cubic Mn2TiSi (Fm-3m); DFT (r2SCAN); minimum Mn–Si interatomic distance 2.49 Å; minimum Mn–Ti interatomic distance 2.49 Å
monoclinic Pd2Pt3Sn2 (C2/m); DFT (r2SCAN); perceptual lightness L* 81; CIELAB red-green coordinate a* -1; color parameter b* 4; chroma in the CIE L*a*b* colour space 4